Computed values

Formula; Case; Theory; Distance from the Re atom to its nearest neighbour, As (charge +2) [Å]; Displacement of the Re atom from the lattice site (charge +2) [Å]; Distance from the Re atom to its nearest neighbour, As (charge +1) [Å]; Displacement of the Re atom from the lattice site (charge +1) [Å]; Distance from the Re atom to its nearest neighbour, As (charge 0) [Å]; Displacement of the Re atom from the lattice site (charge 0) [Å]
Al1 As1; rhenium incorporated on the aluminum sublattice; HSE06; 2.40; 0.06; 2.41; 0.04; 2.40; 0.01